Computed values

When HgAs2 [Pna21, no. 33] is calculated with r²SCAN+rVV10, the first-step gravimetric O2 capacity is 13.7 %.